Calculated properties

At the harmonic transition-state theory on RPBE//rev-vdW-DF2 level, TaCl<sub>5</sub>* + AlI<sub>3</sub>* → AlClI<sub>3</sub>* + TaCl<sub>4</sub>* on Al<sub>3</sub>Ta(110) (Al termination) (remark: the path may rise further; a much lower path may exist; only an estimate, as no saddle converged; further bonds break past the saddle) shows a log10 of the site-normalized forward rate constant in s⁻¹ at unit coverages, 200 °C of -2.6, a log10 of the site-normalized forward rate constant in s⁻¹ at unit coverages, 300 °C of 0.1 and a log10 of the site-normalized forward rate constant in s⁻¹ at unit coverages, 400 °C of 2.1.
At the harmonic transition-state theory on RPBE//rev-vdW-DF2 level, the reaction MoCp2* + O* → Mo(cyclo[CCHCHCHCH])(Cp)* + OH* on Mo(110) shows a log10 of the site-normalized forward rate constant in s⁻¹ at unit coverages, 200 °C of -3.7, a log10 of the site-normalized forward rate constant in s⁻¹ at unit coverages, 300 °C of -0.8, a log10 of the site-normalized forward rate constant in s⁻¹ at unit coverages, 400 °C of 1.3 and a log₁₀(k_−1/s⁻¹), reverse step, per site with θ = 1 for each reacting adsorbate, T = 300 °C of 2.9.
At the harmonic transition-state theory on rev-vdW-DF2 level, the reaction SiIOCH3* → CH3O* + SiI* on Si-terminated TaSi2(10-12) (remark: this method missed its lab check on barriers; a pose with a barely broken bond is lower) shows a base-10 logarithm of the forward reaction rate constant in s⁻¹ at 200 °C of 12.6, a base-10 logarithm of the forward reaction rate constant in s⁻¹ at 300 °C of 12.6 and a base-10 logarithm of the forward reaction rate constant in s⁻¹ at 400 °C of 12.7.
At the harmonic transition-state theory on r2SCAN+rVV10//rev-vdW-DF2 level, P2* → 2 P* on the Si-terminated (10-12) surface of NbSi<sub>2</sub> (remark: the same calculation in rev-vdW-DF2 missed its lab check on barriers; the surface itself rearranges) shows a base-10 logarithm of the forward reaction rate constant in s⁻¹ at 200 °C of 3.8, a base-10 logarithm of the forward reaction rate constant in s⁻¹ at 300 °C of 5.4 and a base-10 logarithm of the forward reaction rate constant in s⁻¹ at 400 °C of 6.5.
According to harmonic transition-state theory on r2SCAN+rVV10//rev-vdW-DF2, the reaction Rh(CH2CHCHCH2)(Cp)* → Rh(Cp)* + CH2CHCHCH2* on Rh(211) (remark: the same calculation in rev-vdW-DF2 missed its lab check on barriers; DFT didn't follow the whole path; the slab's lower magnetic state isn't used) has a base-10 logarithm of the forward reaction rate constant in s⁻¹ at 200 °C of 12.4, a base-10 logarithm of the forward reaction rate constant in s⁻¹ at 300 °C of 12.5, a base-10 logarithm of the forward reaction rate constant in s⁻¹ at 400 °C of 12.6, a log₁₀(k_−1/s⁻¹), reverse step, per site with θ = 1 for each reacting adsorbate, T = 300 °C of 0.0 and a log10 of the reaction probability per gas-surface collision at 300 °C of 0.0.
At the harmonic transition-state theory on optB88-vdW//rev-vdW-DF2 level, the reaction HCl* → Cl* + H* on Ir(111) (remark: the same calculation in rev-vdW-DF2 missed its lab check on barriers) shows a base-10 logarithm of the forward reaction rate constant in s⁻¹ at 200 °C of 11.8, a base-10 logarithm of the forward reaction rate constant in s⁻¹ at 300 °C of 11.8, a base-10 logarithm of the forward reaction rate constant in s⁻¹ at 400 °C of 11.8, a log₁₀(k_−1/s⁻¹), reverse step, per site with θ = 1 for each reacting adsorbate, T = 300 °C of 3.6 and a log10 of the reaction probability per gas-surface collision at 300 °C of -0.2.
At the harmonic transition-state theory on rev-vdW-DF2 level, the formation of Ta(NH<sub>2</sub>)* and N(CH<sub>3</sub>)<sub>2</sub>* from Ta(N(CH<sub>3</sub>)<sub>2</sub>)(NH<sub>2</sub>)* on the N-terminated (10-11) facet of ε-phase TaN (remark: this method missed its lab check on barriers) shows a base-10 logarithm of the forward reaction rate constant in s⁻¹ at 200 °C of 2.0, a base-10 logarithm of the forward reaction rate constant in s⁻¹ at 300 °C of 3.9, a base-10 logarithm of the forward reaction rate constant in s⁻¹ at 400 °C of 5.2 and a log₁₀(k_−1/s⁻¹), reverse step, per site with θ = 1 for each reacting adsorbate, T = 300 °C of 5.0.
At the harmonic transition-state theory on optB88-vdW//rev-vdW-DF2 level, the reaction Ni(Me-amd)* + O* → Ni* + CH3NC(CH3)(O)NCH3* on Ni(111) (Me-amd: N,N'-dimethylacetamidinate) (remark: the same calculation in rev-vdW-DF2 missed its lab check on barriers) shows a log10 of the site-normalized forward rate constant in s⁻¹ at unit coverages, 200 °C of -8.7, a log10 of the site-normalized forward rate constant in s⁻¹ at unit coverages, 300 °C of -5.0, a log10 of the site-normalized forward rate constant in s⁻¹ at unit coverages, 400 °C of -2.4 and a log₁₀(k_−1/s⁻¹), reverse step, per site with θ = 1 for each reacting adsorbate, T = 300 °C of 9.2.
At the harmonic transition-state theory on r2SCAN+rVV10//rev-vdW-DF2 level, CH<sub>3</sub>OH(ads) → CH<sub>2</sub>OH(ads) + H(ads) on hexagonal MoSi<sub>2</sub>(10-11) (Si termination) (remark: the same calculation in rev-vdW-DF2 missed its lab check on barriers) shows a base-10 logarithm of the forward reaction rate constant in s⁻¹ at 200 °C of -1.6, a base-10 logarithm of the forward reaction rate constant in s⁻¹ at 300 °C of 0.7, a base-10 logarithm of the forward reaction rate constant in s⁻¹ at 400 °C of 2.4 and a log10 of the reaction probability per gas-surface collision at 300 °C of -9.8.
At the harmonic transition-state theory on rev-vdW-DF2 level, the dissociation of SiHOC(CF<sub>3</sub>)(CHC(CF<sub>3</sub>)(O))* into hfac* and SiH* on the Ru(0001) surface (hfac: hexafluoroacetylacetonate) (remark: this method missed its lab check on barriers) shows a base-10 logarithm of the forward reaction rate constant in s⁻¹ at 200 °C of 9.4, a base-10 logarithm of the forward reaction rate constant in s⁻¹ at 300 °C of 10.0, a base-10 logarithm of the forward reaction rate constant in s⁻¹ at 400 °C of 10.4 and a log₁₀(k_−1/s⁻¹), reverse step, per site with θ = 1 for each reacting adsorbate, T = 300 °C of 8.7.
At the harmonic transition-state theory on r2SCAN+rVV10//rev-vdW-DF2 level, the surface reaction CH<sub>3</sub>C(CH<sub>2</sub>)NH<sub>2</sub>_ads → CH<sub>3</sub>C(CH)NH<sub>2</sub>_ads + H_ads on NiAl(110), Al/Ni termination (remark: the same calculation in rev-vdW-DF2 missed its lab check on barriers) shows a base-10 logarithm of the forward reaction rate constant in s⁻¹ at 200 °C of 7.9, a base-10 logarithm of the forward reaction rate constant in s⁻¹ at 300 °C of 8.4, a base-10 logarithm of the forward reaction rate constant in s⁻¹ at 400 °C of 8.8, a log₁₀(k_−1/s⁻¹), reverse step, per site with θ = 1 for each reacting adsorbate, T = 300 °C of 7.1 and a log10 of the reaction probability per gas-surface collision at 300 °C of -0.4.
At the harmonic transition-state theory on RPBE//rev-vdW-DF2 level, cyclo[C(CH<sub>2</sub>CH<sub>3</sub>)CH<sub>2</sub>CH<sub>2</sub>CH<sub>2</sub>CH]* → cyclo[C(CH<sub>2</sub>CH<sub>3</sub>)CH<sub>2</sub>CH<sub>2</sub>CHCH]* + H* on Al/Co-terminated CoAl(110) (remark: the reactant is unbound in this method, so this means little) shows a base-10 logarithm of the forward reaction rate constant in s⁻¹ at 200 °C of 9.7, a base-10 logarithm of the forward reaction rate constant in s⁻¹ at 300 °C of 10.3 and a base-10 logarithm of the forward reaction rate constant in s⁻¹ at 400 °C of 10.7.
At the harmonic transition-state theory on rev-vdW-DF2 level, the reaction Al(CH3CH(CH2)CH3)(Cp)* → Al(CH3CH(CH2)CH3)* + (Cp)* on Al-terminated RuAl(100) (remark: this method missed its lab check on barriers) shows a base-10 logarithm of the forward reaction rate constant in s⁻¹ at 200 °C of 7.3, a base-10 logarithm of the forward reaction rate constant in s⁻¹ at 300 °C of 8.5, a base-10 logarithm of the forward reaction rate constant in s⁻¹ at 400 °C of 9.3 and a log₁₀(k_−1/s⁻¹), reverse step, per site with θ = 1 for each reacting adsorbate, T = 300 °C of 10.0.
At the harmonic transition-state theory on optB88-vdW//rev-vdW-DF2 level, the reaction Al(C2H5)Cl2* → AlCl2* + C2H5* on Al/Sc-terminated Al3Sc(111) (remark: the same calculation in rev-vdW-DF2 missed its lab check on barriers) shows a base-10 logarithm of the forward reaction rate constant in s⁻¹ at 200 °C of 2.9, a base-10 logarithm of the forward reaction rate constant in s⁻¹ at 300 °C of 4.4, a base-10 logarithm of the forward reaction rate constant in s⁻¹ at 400 °C of 5.6, a log₁₀(k_−1/s⁻¹), reverse step, per site with θ = 1 for each reacting adsorbate, T = 300 °C of 7.2 and a log10 of the reaction probability per gas-surface collision at 300 °C of 0.0.
According to harmonic transition-state theory on optB88-vdW//rev-vdW-DF2, the reaction Al(C2H5)Cl* → Al(C2H5)* + Cl* on Al/Ir-terminated IrAl(110) (remark: the same calculation in rev-vdW-DF2 missed its lab check on barriers) has a base-10 logarithm of the forward reaction rate constant in s⁻¹ at 200 °C of 10.2, a base-10 logarithm of the forward reaction rate constant in s⁻¹ at 300 °C of 10.6, a base-10 logarithm of the forward reaction rate constant in s⁻¹ at 400 °C of 11.0 and a log₁₀(k_−1/s⁻¹), reverse step, per site with θ = 1 for each reacting adsorbate, T = 300 °C of 12.1.
According to harmonic transition-state theory on rev-vdW-DF2, CH<sub>3</sub>C(CH<sub>2</sub>)NC(CH<sub>3</sub>)NC(CH<sub>2</sub>)CH<sub>2</sub>(ads) → CH<sub>2</sub>C(CH<sub>2</sub>)NC(CH<sub>3</sub>)NC(CH<sub>2</sub>)CH<sub>2</sub>(ads) + H(ads) on Ni-terminated δ-Ni<sub>2</sub>Si(100) (axes b < a < c) (remark: this method missed its lab check on barriers) has a base-10 logarithm of the forward reaction rate constant in s⁻¹ at 200 °C of 6.2, a base-10 logarithm of the forward reaction rate constant in s⁻¹ at 300 °C of 7.3, a base-10 logarithm of the forward reaction rate constant in s⁻¹ at 400 °C of 8.1 and a log₁₀(k_−1/s⁻¹), reverse step, per site with θ = 1 for each reacting adsorbate, T = 300 °C of 8.9.
At the harmonic transition-state theory on optB88-vdW//rev-vdW-DF2 level, the reaction SiCl4* → SiCl3* + Cl* on Ni/Si-terminated NiSi(111) (remark: the same calculation in rev-vdW-DF2 missed its lab check on barriers) shows a base-10 logarithm of the forward reaction rate constant in s⁻¹ at 200 °C of 6.6, a base-10 logarithm of the forward reaction rate constant in s⁻¹ at 300 °C of 7.6, a base-10 logarithm of the forward reaction rate constant in s⁻¹ at 400 °C of 8.3, a log₁₀(k_−1/s⁻¹), reverse step, per site with θ = 1 for each reacting adsorbate, T = 300 °C of -5.7 and a log10 of the reaction probability per gas-surface collision at 300 °C of -3.9.
At the harmonic transition-state theory on RPBE//rev-vdW-DF2 level, the dissociation of adsorbed OH into adsorbed H and O on Pt(111) shows a base-10 logarithm of the forward reaction rate constant in s⁻¹ at 200 °C of 3.3, a base-10 logarithm of the forward reaction rate constant in s⁻¹ at 300 °C of 5.0, a base-10 logarithm of the forward reaction rate constant in s⁻¹ at 400 °C of 6.2 and a log₁₀(k_−1/s⁻¹), reverse step, per site with θ = 1 for each reacting adsorbate, T = 300 °C of 5.0.
At the harmonic transition-state theory on r2SCAN+rVV10//rev-vdW-DF2 level, SiH<sub>3</sub>N(CH<sub>3</sub>)<sub>2</sub>(ads) → N(CH<sub>3</sub>)<sub>2</sub>(ads) + SiH<sub>3</sub>(ads) on IrSi(011) with Si termination, axes b < a < c (remark: the same calculation in rev-vdW-DF2 missed its lab check on barriers; a pose with a barely broken bond is lower; it probably has a faster way to split; only an estimate, as no saddle converged) shows a base-10 logarithm of the forward reaction rate constant in s⁻¹ at 200 °C of 11.2, a base-10 logarithm of the forward reaction rate constant in s⁻¹ at 300 °C of 11.5 and a base-10 logarithm of the forward reaction rate constant in s⁻¹ at 400 °C of 11.7.
At the harmonic transition-state theory on optB88-vdW//rev-vdW-DF2 level, the step from TiBr<sub>2</sub>* + H* to TiBr* + HBr* on the C49-TiSi<sub>2</sub>(021) slab terminated by silicon (axes chosen so that b > c > a) (remark: the same calculation in rev-vdW-DF2 missed its lab check on barriers) shows a log10 of the site-normalized forward rate constant in s⁻¹ at unit coverages, 200 °C of -2.9, a log10 of the site-normalized forward rate constant in s⁻¹ at unit coverages, 300 °C of -0.1, a log10 of the site-normalized forward rate constant in s⁻¹ at unit coverages, 400 °C of 1.9 and a log₁₀(k_−1/s⁻¹), reverse step, per site with θ = 1 for each reacting adsorbate, T = 300 °C of 11.3.
According to harmonic transition-state theory on optB88-vdW//rev-vdW-DF2, the reaction Ti(N(CH3)2)* → Ti(CH3NCH2)* + H* on Al-terminated γ-TiAl(110) (remark: the same calculation in rev-vdW-DF2 missed its lab check on barriers; the barrier may be too low, as DFT didn't follow the whole path) has a base-10 logarithm of the forward reaction rate constant in s⁻¹ at 200 °C of 7.7, a base-10 logarithm of the forward reaction rate constant in s⁻¹ at 300 °C of 8.6, a base-10 logarithm of the forward reaction rate constant in s⁻¹ at 400 °C of 9.2 and a log₁₀(k_−1/s⁻¹), reverse step, per site with θ = 1 for each reacting adsorbate, T = 300 °C of 5.0.
At the harmonic transition-state theory on rev-vdW-DF2 level, the formation of C5H5* and SiCl<sub>3</sub>* from cyclo[CH(SiCl<sub>3</sub>)CHCHCHCH]* on PtSi(011) with Si termination (lattice constants b < a < c) (remark: this method missed its lab check on barriers; only an estimate, as no saddle converged) shows a base-10 logarithm of the forward reaction rate constant in s⁻¹ at 200 °C of -9.1, a base-10 logarithm of the forward reaction rate constant in s⁻¹ at 300 °C of -5.2, a base-10 logarithm of the forward reaction rate constant in s⁻¹ at 400 °C of -2.5, a log₁₀(k_−1/s⁻¹), reverse step, per site with θ = 1 for each reacting adsorbate, T = 300 °C of -6.0 and a log10 of the reaction probability per gas-surface collision at 300 °C of -6.1.
At the harmonic transition-state theory on rev-vdW-DF2 level, the C–C scission step star-C4* → CCC* + C* on the Al-terminated (110) facet of Al<sub>3</sub>Ti (star-C4: three bare carbon atoms around a fourth) (remark: this method missed its lab check on barriers) shows a base-10 logarithm of the forward reaction rate constant in s⁻¹ at 200 °C of 3.4, a base-10 logarithm of the forward reaction rate constant in s⁻¹ at 300 °C of 5.2, a base-10 logarithm of the forward reaction rate constant in s⁻¹ at 400 °C of 6.5 and a log₁₀(k_−1/s⁻¹), reverse step, per site with θ = 1 for each reacting adsorbate, T = 300 °C of -3.6.
At the harmonic transition-state theory on r2SCAN+rVV10//rev-vdW-DF2 level, the reaction CH3NH* → CH3N* + H* on Si-terminated CoSi2(111) (remark: the same calculation in rev-vdW-DF2 missed its lab check on barriers) shows a base-10 logarithm of the forward reaction rate constant in s⁻¹ at 200 °C of -1.5, a base-10 logarithm of the forward reaction rate constant in s⁻¹ at 300 °C of 1.1, a base-10 logarithm of the forward reaction rate constant in s⁻¹ at 400 °C of 3.0 and a log₁₀(k_−1/s⁻¹), reverse step, per site with θ = 1 for each reacting adsorbate, T = 300 °C of 6.0.